{"compound": "scheelite SrWO4", "space_group": "I41/a, #88", "system": "+2.4% strain applied along the [001] axis", "method": "PBEsol", "average volume per atom [Å³/atom]": 14.7}
{"compound": "calcium cadmium fluoride CaCdF4", "space_group": "P4/mmm, #123", "system": "-0.8% (100) biaxial strain", "method": "PBE", "c-axis length [Å]": 5.450, "crystallographic density Dx [g/cm3]": 4.609, "average nearest-neighbor distance [Å]": 2.363, "minimum first-shell distance around F [Å]": 2.363, "longest F bond length in the first coordination shell [Å]": 2.384, "out-of-plane strain normal to (100) [%]": 0.837}
{"compound": "thorium hafnium oxide ThHf2O6", "space_group": "P-31m, #162", "method": "HSE06", "theoretical band-gap energy [eV]": 6.17}
{"compound": "ruthenium selenide RuSe2", "space_group": "Pnnm, #58", "method": "PET-MAD-S 1.6 (machine-learned potential)", "softest optical mode frequency at q = 0 (negative if unstable) [cm-1]": 135.3}